Calculated properties

formula & case & theory & remark & result \\
\hline
amorphous indium gallium zinc oxide (In:Ga:Zn = 1:4:1 in atomic ratio) with interstitial oxygen & at a site where it rests at charge 0 as a peroxide ion, with O bonded to Ga at 1.90 Å, Zn at 2.00 Å, and O bonded to Ga at 2.00 Å, Ga at 2.18 Å, Fermi level at the conduction band minimum, against ½O2 & HSE06 (relaxed in HSE06) & a learned potential made the glass; not checked against measurements, and a related check on crystals missed; one site in one model & formation energy in charge state 0 1.33 eV; formation energy in charge state -1 -0.48 eV; formation energy in charge state -2 -2.19 eV \\
amorphous indium gallium zinc oxide (In:Ga:Zn = 5:1:3 in atomic ratio) with interstitial oxygen & at a site where it rests at charge 0 as a peroxide ion, with O bonded to Ga at 2.03 Å, Zn at 2.14 Å, In at 2.37 Å, and O bonded to Zn at 2.13 Å, Zn at 2.21 Å, In at 2.31 Å, Fermi level at the conduction band minimum, against ½O2 & HISS & a learned potential made the glass; not checked against measurements, and a related check on crystals missed; one site in one model & formation energy in charge state 0 0.61 eV; formation energy in charge state -2 -1.43 eV \\